Computed values

## rock-salt PbS
GAM results
longitudinal speed of sound in a polycrystal: 3.476 km/s
transverse speed of sound in a polycrystal: 2.012 km/s
elastic Debye temperature: 217.1 K
experiment: longitudinal speed of sound 3450 m/s (300 K, ultrasonic pulse-echo), transverse speed of sound 1900 m/s (300 K, ultrasonic pulse-echo), Debye temperature 227 K (200 K, calorimetric)

## Cu3FeSe2S2 (space group Cmm2), 1/1 SL
HSE06 results
theoretical band gap: 0.0 eV

## BaZnO2 (space group R-3m)
r2SCAN results
median energy of the optical transitions: 8.009 eV

## CaGeN (space group P4/nmm)
PBEsol results
density of states within about 0.4 eV of the Fermi level: 0.166 states/eV per atom
shear modulus (Hill average): 55.62 GPa
Young's modulus (Hill average): 138.2 GPa
elastic constant C11: 130.5 GPa
elastic constant C12: 69.00 GPa
elastic constant C13: 36.63 GPa

## In2SeSH2 (space group Pm), 2 + 2 superlattice
r2SCAN+D3(BJ) results
volume: 23 Å³/atom

## Zr3Ta3AlIr (space group R3), 1/1 SL
HSE03 results
density of states within about 0.4 eV of the Fermi level: 0.539 states/eV per atom

## Cu6InSn (space group P4/nmm), 2/2 SL
PBEsol results
density of states within about 0.4 eV of the Fermi level: 0.256 states/eV per atom

## SrNiS3 (space group P63/mmc)
LDA results
remark: doubtful: the average over energy may be far from the value at the Fermi level itself, and can even change the other way
density of states within about 0.4 eV of the Fermi level: 0.556 states/eV per atom

## Cu4Ge2Se3S3 (space group Pmm2), 2/2 SL
PET-OMAD-S (machine-learned potential) results
volume: 19 Å³/atom

## Fe2In (space group P-3m1)
LDA results
energy of formation: 0.2 eV/atom

## AuIn2 (space group I4/mcm)
r2SCAN-L results
density of states within about 0.4 eV of the Fermi level: 0.368 states/eV per atom

## Cu2CdGeSe2S2 (space group Fmm2), 1/1 SL
PBEsol results
volume: 21 Å³/atom

## VWB4 (space group Pmmm), 1 + 1 superlattice
rSCAN results
density of states within about 0.4 eV of the Fermi level: 0.439 states/eV per atom

## Sr3Pb3Sn2O2 (space group R-3m), 1/1 SL
r2SCAN+rVV10 results
theoretical band gap: 0.0 eV

## Sc2AlGaN4 (space group Pm), 1/1 SL
PBEsol results
mean electron mass: 0.34 m_e

## A15 Mo3Ge (space group Pm-3n)
PET-MAD-S 1.6 (machine-learned potential) results
energy of formation: -0.1 eV/atom
experiment: formation enthalpy -21 kJ/mol